Computed values

We ran PBEsol on Sr2RhFeSn2 in P-4m2 (remark: not the ground state) and found that its average DOS within approximately ±0.2 eV of the Fermi level is 1.077 states/eV per atom, its spin polarization near the Fermi level is -24.28 % and its largest local magnetic moment (spin contribution) is 2.276 Bohr magnetons. When ordered Hf0.8Zr0.2Co in P4/mmm is calculated with r2SCAN (remark: doubtful), the average DOS within approximately ±0.2 eV of the Fermi level is 0.467 states/eV per atom and the spin polarization near the Fermi level is 68.56 %. When Fe4Ir2GaGe in P-4m2 is calculated with r2SCAN, the average DOS within approximately ±0.2 eV of the Fermi level is 0.570 states/eV per atom, the spin polarization near the Fermi level is -31.84 %, the modulus of rigidity (Hill average) is 57.56 GPa, the Young's modulus (Voigt–Reuss–Hill average) is 157.8 GPa, the elastic constant C11 is 329.6 GPa and the elastic constant C12 is 88.13 GPa. When NaTiS2 in P-3m1 (external pressure of 5 GPa) is calculated with SCAN+rVV10, the average DOS within approximately ±0.2 eV of the Fermi level is 0.548 states/eV per atom and the Fermi-surface average of v_F is 3.446 10⁵ m/s. We ran HSE06 on RuNi3Cu4 in Cmm2 (+2.25% shear, axes [010] and [100]) and found that its average DOS within approximately ±0.2 eV of the Fermi level is 0.292 states/eV per atom, its spin polarization near the Fermi level is -18.80 % and its largest local magnetic moment (spin contribution) is 1.463 Bohr magnetons. When Cu3Au-type VPt3 (+1% biaxial strain parallel to (001)) is calculated with r²SCAN-L, the average DOS within approximately ±0.2 eV of the Fermi level is 1.085 states/eV per atom, the spin polarization near the Fermi level is 66.70 %, the largest local magnetic moment (spin contribution) is 1.559 Bohr magnetons, the strain energy is 2.016 meV/atom and the mean biaxial stress (tension positive) is 3.010 GPa. When unstrained VPt3 (phase not stated) is measured, the ordered moment is 1 μB (for V, 1.7 K, atomically ordered). We ran WC on CrCo4 in I4/m (remark: doubtful: the run may have ended in a false, metastable or unconverged electronic or spin state) and found that its average DOS within approximately ±0.2 eV of the Fermi level is 1.863 states/eV per atom and its largest local magnetic moment (spin contribution) is 0.000 Bohr magnetons. When Sr3BiO6 in R-3 is calculated with OFR2, the average DOS within approximately ±0.2 eV of the Fermi level is 1.208 states/eV per atom. When AgTlVF6 in F-43m (under biaxial strain of -4.5% in the (111) plane, other dimensions fixed) is calculated with PBEsol (remark: doubtful: the average over energy may be far from the value at the Fermi level itself, and can even change the other way), the average DOS within approximately ±0.2 eV of the Fermi level is 0.904 states/eV per atom. When ordered Sn0.5Ge1.5Pb3 in I-4m2 is calculated with r2SCAN, the average DOS within approximately ±0.2 eV of the Fermi level is 0.198 states/eV per atom. When TaCo4Si5 in P4/mmm (on the lattice of TaCo4Al5) is calculated with r2SCAN, the average DOS within approximately ±0.2 eV of the Fermi level is 0.386 states/eV per atom, the spin polarization near the Fermi level is -15.02 %, the modulus of rigidity (Hill average) is 31.85 GPa, the Young's modulus (Voigt–Reuss–Hill average) is 89.26 GPa, the elastic constant C11 is 242.0 GPa and the elastic constant C12 is 70.69 GPa. When Sr2CuPd3P4 in P-4m2 is calculated with AM05, the average DOS within approximately ±0.2 eV of the Fermi level is 0.374 states/eV per atom. We ran r2SCAN on V3Zn2 in I4/mmm (+1% [110] uniaxial strain) and found that its average DOS within approximately ±0.2 eV of the Fermi level is 0.639 states/eV per atom, its strain energy is -0.081 meV/atom and its uniaxial stress σ (positive in tension) is -0.387 GPa. When SnSe in I4/mmm is calculated with r2SCAN, the average DOS within approximately ±0.2 eV of the Fermi level is 0.030 states/eV per atom. We ran PBEsol on Ca6IrO in P-31m (remark: doubtful: the average over energy may be far from the value at the Fermi level itself, and can even change the other way) and found that its average DOS within approximately ±0.2 eV of the Fermi level is 0.642 states/eV per atom. When V3CuN in Pm-3m (constrained to the Co3CuN lattice) is calculated with TASK, the average DOS within approximately ±0.2 eV of the Fermi level is 0.795 states/eV per atom. We ran TM on Hf3MoSe6 in R-3 and found that its average DOS within approximately ±0.2 eV of the Fermi level is 0.474 states/eV per atom, its spin polarization near the Fermi level is -12.82 % and its largest local magnetic moment (spin contribution) is 1.271 Bohr magnetons. When MoP2 in Cmc2_1 (+1.5% [100] uniaxial strain) is calculated with r²SCAN+D3(BJ), the average DOS within approximately ±0.2 eV of the Fermi level is 0.167 states/eV per atom, the strain energy is 2.950 meV/atom and the uniaxial stress σ (positive in tension) is 4.209 GPa. When TiNbPd4 in C2/m is calculated with PBEsol, the average DOS within approximately ±0.2 eV of the Fermi level is 0.754 states/eV per atom, the modulus of rigidity (Hill average) is 67.73 GPa, the Young's modulus (Voigt–Reuss–Hill average) is 182.9 GPa, the ν_VRH is 0.350, the longitudinal wave velocity of the polycrystalline aggregate is 5.302 km/s and the transverse sound velocity v_t of the polycrystalline aggregate is 2.547 km/s. We ran PBEsol on Ni3Al5 in C2/m (+1.5% biaxial strain parallel to (001)) and found that its average DOS within approximately ±0.2 eV of the Fermi level is 0.326 states/eV per atom, its strain energy is 2.869 meV/atom and its mean biaxial stress (tension positive) is 2.378 GPa. When FePt2Cd in P4/mmm is calculated with PBEsol, the average DOS within approximately ±0.2 eV of the Fermi level is 0.597 states/eV per atom, the Fermi-surface average of v_F is 4.883 10⁵ m/s, the spin polarization near the Fermi level is -48.55 %, the modulus of rigidity (Hill average) is 72.07 GPa, the Young's modulus (Voigt–Reuss–Hill average) is 192.2 GPa and the elastic constant C11 is 305.4 GPa. When CrB in Cmcm is calculated with LDA, the average DOS within approximately ±0.2 eV of the Fermi level is 0.645 states/eV per atom and the Fermi-surface average of v_F is 3.508 10⁵ m/s. When TiAu2Zn in P4/mmm (constrained to the TiAu2Al lattice) is calculated with LDA (VWN), the average DOS within approximately ±0.2 eV of the Fermi level is 0.883 states/eV per atom, the Fermi-surface average of v_F is 4.199 10⁵ m/s and the largest local magnetic moment (spin contribution) is 0.000 Bohr magnetons. We ran SOGGA11 on WNi7 in P-6m2 (-3% [1-100] uniaxial strain) and found that its average DOS within approximately ±0.2 eV of the Fermi level is 1.245 states/eV per atom, its strain energy is 7.623 meV/atom and its uniaxial stress σ (positive in tension) is -6.769 GPa. We ran r2SCAN on ScAg5 in C2/m (+2% biaxial strain parallel to (010)) and found that its average DOS within approximately ±0.2 eV of the Fermi level is 0.456 states/eV per atom and its mean biaxial stress (tension positive) is 0.829 GPa. We ran r²SCAN+rVV10 on LaPtAlGe in Cmcm (+2% [010] uniaxial strain) and found that its average DOS within approximately ±0.2 eV of the Fermi level is 0.569 states/eV per atom. When Cu4ZnPb in P-1 is calculated with SOGGA11, the average DOS within approximately ±0.2 eV of the Fermi level is 0.291 states/eV per atom. When ScZnGa in P-62m is calculated with PBEsol, the average DOS within approximately ±0.2 eV of the Fermi level is 0.629 states/eV per atom. When TiNiCo2 in P4/mmm (constrained to the TiRhCo2 lattice) is calculated with LAK (remark: doubtful), the average DOS within approximately ±0.2 eV of the Fermi level is 0.443 states/eV per atom, the Fermi-surface average of v_F is 3.559 10⁵ m/s, the spin polarization near the Fermi level is -83.96 % and the largest local magnetic moment (spin contribution) is 1.530 Bohr magnetons. We ran PBEsol+SOC on Fe6SiGe in P4/mmm (spins alternating (100) planes) and found that its average DOS within approximately ±0.2 eV of the Fermi level is 1.171 states/eV per atom, its largest local magnetic moment (spin contribution) is 2.735 Bohr magnetons, its magnitude of the largest atomic orbital magnetic moment is 0.053 Bohr magnetons and its relative energy vs. the run started from ferromagnetic order is 104.6 meV per Fe atom. We ran r2SCAN on CrTi2HfN4 in R3m and found that its average DOS within approximately ±0.2 eV of the Fermi level is 0.304 states/eV per atom, its spin polarization near the Fermi level is -15.46 % and its largest local magnetic moment (spin contribution) is 2.598 Bohr magnetons. When FeSe in P63/mmc is calculated with LDA, the average DOS within approximately ±0.2 eV of the Fermi level is 1.144 states/eV per atom, the Fermi-surface average of v_F is 2.561 10⁵ m/s, the spin polarization near the Fermi level is -35.12 % and the largest local magnetic moment (spin contribution) is 1.777 Bohr magnetons.